Formula  Symmetry  System  Method  Remark  Result
Be5Sc  P6/mmm, no. 191  -  rSCAN  -  electronic density of states near the Fermi level (within about 0.2 eV) 0.258 states/eV per atom
NbAgCo4  F-43m  -  HSEsol  -  electronic density of states near the Fermi level (within about 0.2 eV) 0.504 states/eV per atom; spin polarization ratio near the Fermi energy -42.63 %; highest spin moment of any atom 2.028 Bohr magnetons
AgPdO2  Pmmm, no. 47  -  HSE  -  electronic density of states near the Fermi level (within about 0.2 eV) 0.231 states/eV per atom; mean Fermi velocity ⟨v_F⟩ 4.676 10⁵ m/s
Co2NbSi2  I4/mmm, no. 139  -  mBEEF  -  electronic density of states near the Fermi level (within about 0.2 eV) 0.419 states/eV per atom
B2 ZrCo  -  -  GGA-PBEsol  not the ground state  electronic density of states near the Fermi level (within about 0.2 eV) 1.169 states/eV per atom; mean Fermi velocity ⟨v_F⟩ 3.793 10⁵ m/s; spin polarization ratio near the Fermi energy -10.91 %; highest spin moment of any atom 0.533 Bohr magnetons
Hf3C2N  P-3m1  -  r²SCAN  -  electronic density of states near the Fermi level (within about 0.2 eV) 0.148 states/eV per atom
MgZrAuAg  F-43m  -  HSE  -  electronic density of states near the Fermi level (within about 0.2 eV) 0.362 states/eV per atom; mean Fermi velocity ⟨v_F⟩ 5.813 10⁵ m/s; Hill shear modulus 40.50 GPa; isotropic Young's modulus in the Voigt–Reuss–Hill (VRH) scheme 108.3 GPa; elastic tensor component C11 140.8 GPa; elastic tensor component C12 95.66 GPa
TaTi2S5Se  P3m1, no. 156  -  BEEF-vdW  doubtful: it relaxed to a cell whose proportions differ from the given one's by over 8%  electronic density of states near the Fermi level (within about 0.2 eV) 0.422 states/eV per atom
La2AuAl7  P-4m2, no. 115  keeping the Sr2AuAl7 lattice  GGA-PBEsol  doubtful  electronic density of states near the Fermi level (within about 0.2 eV) 0.331 states/eV per atom
VTiSiC3  P3m1, no. 156  under 1.5 GPa pressure  HSE  -  electronic density of states near the Fermi level (within about 0.2 eV) 0.256 states/eV per atom
Rh3NiGa2  P-3m1, no. 164  -  HSE  -  electronic density of states near the Fermi level (within about 0.2 eV) 0.181 states/eV per atom; spin polarization ratio near the Fermi energy -15.19 %; Hill shear modulus 102.1 GPa; isotropic Young's modulus in the Voigt–Reuss–Hill (VRH) scheme 263.5 GPa; elastic tensor component C11 352.7 GPa; elastic tensor component C12 140.6 GPa
TaWMoAs3  R3  on the lattice of TaWMoP3  HSE  -  electronic density of states near the Fermi level (within about 0.2 eV) 0.392 states/eV per atom
MoAlB4  P6/mmm  -  OFR2  -  electronic density of states near the Fermi level (within about 0.2 eV) 0.388 states/eV per atom
VNbC2  I41/amd, no. 141  keeping the TaNbC2 lattice  BEEF-vdW  -  electronic density of states near the Fermi level (within about 0.2 eV) 0.628 states/eV per atom
Nb2TaRh  P4/mmm  -  rev-vdW-DF2  -  electronic density of states near the Fermi level (within about 0.2 eV) 0.923 states/eV per atom; mean Fermi velocity ⟨v_F⟩ 3.633 10⁵ m/s
Hf2W3  R-3m, no. 166  keeping the Ti2W3 lattice  GGA-PBEsol  -  electronic density of states near the Fermi level (within about 0.2 eV) 0.797 states/eV per atom